Simulation summary

We ran r2SCAN-D4//ωB97X-D3(BJ) on the gas-phase dissociative electron attachment e⁻ + InCl2(SMe) → InCl(SMe)⁻ + Cl (remark: not checked against measurements) and found that its 0 K thermochemical threshold energy is 1.00 eV.
We ran r2SCAN ΔSCF on r2SCAN+rVV10 geometries on a Cl atom (bonded to Si; one of 2 alike) of intact adsorbed Si2Cl6 on clean (110) surface of molybdenum (adsorption density 0.89 nm⁻²) (remark: not checked against measurements; at best metastable, as a reacted form is lower; a charge-transfer final state, so the main line may lie higher) and found that its ΔE$_{B}$(Cl 2p3/2) relative to Si-bonded Cl in Si$_{2}$Cl$_{6}$ gas with the surface's pre-adsorption work function added is -1.21 eV and its final-state contribution to the Cl 2p3/2 core-level shift relative to Cl bonded to Si in gas-phase Si$_{2}$Cl$_{6}$, with the work function of the adsorbate-free surface added is -2.19 eV.
When a full inhibitor layer of methanesulfonic acid (bound by MeSO3H + OH* → CH3SO3* + H2O) on amorphous HfO$_{2}$ with 6.7×10¹⁴ OH/cm² (1.19 nm² slab cell, inhibitor loading 4.2 molecules/nm²) is calculated with HSE06-D3(BJ)//r2SCAN+rVV10 (remark: r2SCAN+rVV10 missed its lab check on layers' densities and losses; one patch of a glass that a learned potential made), the average energy change of the reaction per molecule is -1.09 eV and the reaction energy for returning the most weakly bound molecule to the layer is -0.38 eV.
We ran RPBE-D3//r2SCAN+rVV10 on AlMe2(OiPr) adsorbed on Si0.5Ge0.5(100)-(2×1), with one Cl on each dimer atom (coverage 0.82 per nm², reacted: split into AlC4H10OCl (with Cl from the surface, unbound) and CH3 (on Ge), 1 Al-C bond opened) (remark: not checked against measurements; one random arrangement of the alloy; counts from the monomer, though the vapour can be largely dimers; other products may be lower) and found that its energy change on reactive adsorption of the gas-phase molecule (negative if exothermic) is -1.41 eV.
When the initial uptake of MoO2Cl2 after the inhibitor butanethiol (100 Pa; a full layer wherever it stays) on TiN(111), with a full layer of NH in the places of the next N versus amorphous HfO2 with 6.7 OH per nm² (precursor supplied at 10 Pa) is calculated with transition-state theory on r2SCAN+rVV10 (no better than guessing on published processes) (remark: this method missed its lab check on sticking probabilities; first steps on ideal surfaces, not a film's selectivity; one patch of a glass that a learned potential made; the limits are for a further step that takes 1 s or no time; this approach missed its lab check on selectivity), the lower limit of log10 of the uptake rate on NH-covered TiN over that on HfO2 (250 °C) is -4.4 and the upper limit of log10 of the uptake rate on NH-covered TiN over that on HfO2 (250 °C) is 3.2.
When the reaction CCHCHCHCCHC* → CCHCCHCHCC* + H* on Ru(10-11) is calculated with harmonic transition-state theory on rev-vdW-DF2 (remark: this method missed its lab check on barriers), the base-10 logarithm of the forward reaction rate constant in s⁻¹ at 200 °C is 5.3, the base-10 logarithm of the forward reaction rate constant in s⁻¹ at 300 °C is 6.7, the base-10 logarithm of the forward reaction rate constant in s⁻¹ at 400 °C is 7.8 and the lg(k$_{rev}$/s⁻¹) at 300 °C, site-normalised, unit coverages is 6.3.
When the band of the torsion of CH3 bonded to Si (2 modes per cell) at the reacting site after the step C-H* + SiMe3(NMe2) → C-SiMe3* + HNMe2 on diamond(111) with 1 ML of H (one on each surface C atom) (lateral cell size 0.9 nm²) is calculated with PBEsol (remark: not checked against measurements; the product may have lower forms; less sure, as it couples to atoms that were held; rough, from few k-points), the infrared band strength per cell, summed over the two in-plane axes is 0.2 km/mol.
We ran HSE06 on Sc on W's site in 2H-WSe2 [P63/mmc] (with the pure elements as reservoirs) (remark: a hybrid suits this metal reservoir poorly; not checked against measurements) and found that its formation energy ΔE$_{f}$ with the Fermi level at the center of the bandgap is -0.83 eV, its lowest-formation-energy charge state at midgap is -1 e, its formation energy in the 0 charge state with the Fermi level at the valence band maximum is -0.48 eV, its formation energy in the -1 charge state with the Fermi level at the valence band maximum is -0.07 eV, its formation energy in the -2 charge state with the Fermi level at the valence band maximum is 0.79 eV and its formation energy in the -3 charge state with the Fermi level at the valence band maximum is 2.29 eV.
We ran HSE06-D3//r2SCAN+rVV10 on SiH2(NEt2)2 adsorbed on hydroxylated monoclinic ZrO2(-111), with 4.5 bridging OH per nm² (intact molecule, surface coverage 0.75 nm^-2) (remark: not checked against measurements; a bond of the surface opens) and found that its E$_{slab}$+ads − E$_{slab}$ − E$_{ads}$,free is -2.27 eV.
When tetragonal (P42/nmc) Hf$_{0.5}$Zr$_{0.5}$O$_{2}$ co-doped with La on 3.12% and Sc on 3.12% of the cation sites, with compensating vacancies on 1.56% of the O sites (fully relaxed, single Hf$_{15}$Zr$_{15}$LaScO$_{63}$ SQS) is calculated with HSE06 (remark: not checked against measurements; the tetragonal cell is distorted, and is tetragonal only on average), the minimum pseudocubic lattice parameter is 5.101 Å, the median of the three pseudocubic lattice parameters is 5.104 Å and the largest pseudocubic lattice parameter is 5.204 Å.
When the gas-phase reaction Be(NEtMe)2 → Be(NHMe)(NEtMe) + C2H4 is calculated with CCSD(T)//PBE0-D3(BJ) (remark: not checked against measurements), the reaction enthalpy at 298 K is 78.4 kJ/mol.
When the gas-phase dissociative electron attachment e⁻ + BMe3(AsH3) → BMe2(AsH3)⁻ (rearranged) + CH3 is calculated with ωB97M-V//ωB97X-D3(BJ) (remark: not checked against measurements), the 0 K thermochemical threshold energy is 0.58 eV.
When the etch step (*O)3Si(CH3) + HF(g) → (*O)3SiF + CH4(g) (HF replacing CH3) on amorphous SiO2 with 4.1 Si-CH3 per nm² (Si site, starting bonds (Å): O 1.62, O 1.64, O 1.67, C 1.85, cell 1.45 nm²) is calculated with r2SCAN+rVV10 (remark: may include the release of crowding strain; one patch of a glass that a learned potential made; one site of one small amorphous model), the ZPVE correction to ΔE$_{rxn}$ (separated products relative to separated reactants) is 0.04 eV.
We ran r2SCAN+rVV10 on Rh adatom (single) on Rh(111), top layer Rh_3Ni in composition (remark: not checked against measurements; functionals disagree on its spin; the added element's arrangement is assumed) and found that its E$_{a}$ for hopping along the fast-diffusion direction is 0.267 eV.
We ran ωB97M-V//ωB97X-D3(BJ) on the unimolecular gas-phase decomposition of the rearranged CaH$_{2}$ monocation to CaH + H⁺ (remark: not checked against measurements) and found that its E$_{diss}$ at 0 K is 10.03 eV.
We ran r2SCAN+rVV10 on the reaction Hf(NMe2)4 → Hf(NMe2)3* + NMe2* (dissociative adsorption) on monolayer h-BN (periodic cell with a 1.35 nm² cross section) and found that its highest occupied orbital energy E$_{HOMO}$ of the unreacted slab (vacuum level at zero) is -6.42 eV and its lowest unoccupied eigenvalue of the slab prior to the step (E$_{vac}$ = 0) is -0.82 eV.